Calculated properties

compound  symmetry  case  theory  remark  result
Cd2Sb2O7  C2/m  -  PET-MAD-S 1.6 (machine-learned potential)  -  lowest optical-branch frequency at the BZ center (negative for an imaginary mode) 86.42 cm⁻¹
ScSbSeTe2  -  sheet  LDA  -  lowest optical-branch frequency at the BZ center (negative for an imaginary mode) 54.96 cm⁻¹
MgSnO3  R3c  -2% uniaxial strain along [0001]  PBE  doubtful  lowest optical-branch frequency at the BZ center (negative for an imaginary mode) 181.1 cm⁻¹
tetragonal Ag2GaAlS4  I-4, #82  (001) biaxial strain, ε = +1.6%  PBEsol  -  lowest optical-branch frequency at the BZ center (negative for an imaginary mode) 34.92 cm⁻¹
Ge3Si  P3m1  -1.5% uniaxial strain along [0001], other dimensions held  LDA  -  lowest optical-branch frequency at the BZ center (negative for an imaginary mode) 53.29 cm⁻¹
monoclinic YSc2N3  C2/m, #12  (001) biaxial strain, ε = +1%  PBE  -  lowest optical-branch frequency at the BZ center (negative for an imaginary mode) 131.7 cm⁻¹
hexagonal TaNbC2  P-6m2, #187  -  PBE  -  lowest optical-branch frequency at the BZ center (negative for an imaginary mode) 106.5 cm⁻¹
orthorhombic titanium orthosilicate  Cmmm, #65  (010) biaxial strain, ε = -1.5%  PBE  -  lowest optical-branch frequency at the BZ center (negative for an imaginary mode) 136.8 cm⁻¹
rhombohedral Na4HgSb2  R-3m, #166  -  PET-OMat-S (machine-learned potential)  -  lowest optical-branch frequency at the BZ center (negative for an imaginary mode) 22.54 cm⁻¹
tetragonal yttrium oxychloride  -  [001], [100] shear strain component = +3.38%  PBE  -  lowest optical-branch frequency at the BZ center (negative for an imaginary mode) 82.01 cm⁻¹; average high-frequency dielectric constant 4.255; directionally averaged long-wavelength refractive index 2.063
rhombohedral Bi2Sb2S3Se3  R3m, #160  -  PET-OMat-S+D3(BJ) (machine-learned potential)  -  lowest optical-branch frequency at the BZ center (negative for an imaginary mode) 18.10 cm⁻¹
tetragonal Pb2HfTiO6  P4/mmm, #123  -  r2SCAN+rVV10  -  lowest optical-branch frequency at the BZ center (negative for an imaginary mode) -167.2 cm⁻¹
cubic AgCu2Sn  F-43m, #216  -  PET-MAD-S 1.6 (machine-learned potential)  -  lowest optical-branch frequency at the BZ center (negative for an imaginary mode) 83.19 cm⁻¹
L12 Ag3In  -  (110) biaxial strain, ε = +0.5%  SevenNet-l3i5 (machine-learned potential)  -  lowest optical-branch frequency at the BZ center (negative for an imaginary mode) 68.90 cm⁻¹
tetragonal BeTeO4  I-4, #82  [100], [001] shear strain component = +1.8%  r2SCAN  -  lowest optical-branch frequency at the BZ center (negative for an imaginary mode) 157.4 cm⁻¹; average high-frequency dielectric constant 2.861; directionally averaged long-wavelength refractive index 1.691
cubic Li3Au  Fm-3m, #225  -  PBE  -  lowest optical-branch frequency at the BZ center (negative for an imaginary mode) 162.9 cm⁻¹
tetragonal HfTa2C3  I4/mmm, #139  -  MACE-MPA-0 (machine-learned potential)  -  lowest optical-branch frequency at the BZ center (negative for an imaginary mode) 125.6 cm⁻¹
AlNbO4  Cmmm  -  r2SCAN  -  lowest optical-branch frequency at the BZ center (negative for an imaginary mode) -79.39 cm⁻¹
monoclinic Hf2Ti2VN5  C2/m, #12  -  MACE-MPA-0 (machine-learned potential)  -  lowest optical-branch frequency at the BZ center (negative for an imaginary mode) 106.8 cm⁻¹
rhombohedral ScAlGa2N4  R3m, #160  -  PBE  -  lowest optical-branch frequency at the BZ center (negative for an imaginary mode) 110.6 cm⁻¹; average high-frequency dielectric constant 8.280; directionally averaged long-wavelength refractive index 2.877
hexagonal SiGe  P63/mmc, #194  +2.4% uniaxial deformation along [11-20], cell otherwise fixed  PET-OMat-S (machine-learned potential)  -  lowest optical-branch frequency at the BZ center (negative for an imaginary mode) 64.22 cm⁻¹
orthorhombic WSnS4  Pmma, #51  -  PBE+D3(BJ)  -  lowest optical-branch frequency at the BZ center (negative for an imaginary mode) 18.44 cm⁻¹
LiHgP  F-43m  +3% biaxial strain in the (111) plane, other dimensions held  LDA  -  lowest optical-branch frequency at the BZ center (negative for an imaginary mode) 137.5 cm⁻¹
rhombohedral KScO2  R-3m, #166  -  PBE  -  lowest optical-branch frequency at the BZ center (negative for an imaginary mode) 119.4 cm⁻¹